First-principles data

The (Sc_Si–C_Si) defect complex in 4H-carborundum (P6₃mc, no. 186) (4H polytype, charge 0, spin 1/2, on the hexagonal site of Si and the quasi-cubic site of Si, about Cs symmetry, nucleus: Si with 4 C at 1.84 to 1.88 Å, 1.86 Å from the atom with the most spin, mean of 2 alike) was studied in PBEsol on HSE06 geometries, where its net spin on the atom (in its Voronoi cell) equals 0.014 electrons. The (Ti_Hf–S_O) defect complex in monoclinic hafnium(IV) oxide (charge -1, spin 1/2, on the O site with 3 Hf at a mean 2.08 Å, about C1 symmetry, nucleus: Hf with 6 O at 2.04 to 2.29 Å and 1 S at 2.49 Å, 3.95 Å from the atom with the most spin) was studied in r2SCAN on HSE06 geometries, where its net spin on the atom (in its Voronoi cell) equals 0.011 electrons.